Calculated properties

hexagonal ScGa3N4 (space group P-6m2), under 4.5 GPa pressure by PBEsol → calculated min. direct gap 1.038 eV
Sb2Te3 (diantimony tritelluride), 2D sheet, ε_biax = -1% in plane by HSE06@PBE → calculated min. direct gap 1.268 eV
tetragonal CaZnO2 (space group P-4m2), -1.5% equibiaxial strain in (001) by PBE → calculated min. direct gap 2.039 eV
CdMgTe2 (space group P3m1), -0.8% biaxial strain in the (0001) plane by PBE+D3(BJ) → calculated min. direct gap 1.430 eV